Simulation summary

## gas-phase ligand exchange WH2Cp2 + Al(CH3)2Cl → WHCp2Cl + AlH(CH3)2
transition-state theory with Eckart tunneling on r2SCAN-D4//ωB97X-D3(BJ) results
remark: not checked against measurements
log10 k at 100 °C (high-pressure limit, k in cm³ molecule⁻¹ s⁻¹): -29.7
log10 k at 200 °C (high-pressure limit, k in cm³ molecule⁻¹ s⁻¹): -26.8
log10 k at 300 °C (high-pressure limit, k in cm³ molecule⁻¹ s⁻¹): -24.8
log10 k at 400 °C (high-pressure limit, k in cm³ molecule⁻¹ s⁻¹): -23.4

## vapor-phase conversion of SnCl4 and CH3 into SnCl3 and CH3Cl by an abstraction mechanism
transition-state theory with Eckart tunneling on PBE0-D3(BJ)//ωB97X-D3(BJ) results
log10 k at 100 °C (high-pressure limit, k in cm³ molecule⁻¹ s⁻¹): -16.5
log10 k at 200 °C (high-pressure limit, k in cm³ molecule⁻¹ s⁻¹): -15.6
log10 k at 300 °C (high-pressure limit, k in cm³ molecule⁻¹ s⁻¹): -15.0
log10 k at 400 °C (high-pressure limit, k in cm³ molecule⁻¹ s⁻¹): -14.6